Simulation summary

According to PBEsol+SOC, magnesium zirconium chromium nitride (Mg2ZrCrN4) (space group P2/m, no. 10) has a density of states within about 0.2 eV of the Fermi level of 0.324 states/eV per atom, a largest spin moment on one atom of 2.094 μB and a largest orbital moment on one atom, in size of 0.030 μB.
According to r²SCAN, Ga4NPAs2 (space group P3m1, no. 156) has a density of states within about 0.2 eV of the Fermi level of 0.057 states/eV per atom.
According to GGA-PBEsol, PdCo3Ni3 intermetallic (space group R3m, no. 160) has a density of states within about 0.2 eV of the Fermi level of 1.139 states/eV per atom, a spin polarisation near the Fermi level of -70.45 % and a largest spin moment on one atom of 1.798 μB.
According to HSE06, manganese iron nitride (MnFe3N4) (space group P-43m, no. 215) has a density of states within about 0.2 eV of the Fermi level of 0.161 states/eV per atom, a spin polarisation near the Fermi level of 12.09 % and a largest spin moment on one atom of 3.576 μB.
At the LDA level, W7Ni intermetallic (space group Im-3m, no. 229) shows a density of states within about 0.2 eV of the Fermi level of 0.670 states/eV per atom.
According to MS0, CaZrPI (space group R3m, no. 160) (at the lattice parameters of SrZrPI) (remark: doubtful: the average over energy may be far from the value at the Fermi level itself, and can even change the other way) has a density of states within about 0.2 eV of the Fermi level of 0.428 states/eV per atom.
According to r²SCAN, Nb6GaCo intermetallic (space group Pm-3, no. 200) has a density of states within about 0.2 eV of the Fermi level of 0.934 states/eV per atom, a spin polarisation near the Fermi level of 32.12 % and a largest spin moment on one atom of 1.385 μB.
At the GGA-PBEsol level, titanium niobium carbide (Ti3Nb2C4) (space group C2/m, no. 12) (biaxially strained by -3.6% in the (010) plane, cell otherwise fixed) shows a density of states within about 0.2 eV of the Fermi level of 0.345 states/eV per atom, an energy relative to the unstrained cell of 62.47 meV/atom and a mean in-plane stress, positive in tension of -25.48 GPa.